DFT results

ordered Sn₀.₅Ge₀.₅O₂, free-standing 2D crystal, -1.6% uniaxial strain along a shortest lattice vector / DFT (PBE) / E_vac − E_VBM 8.44 eV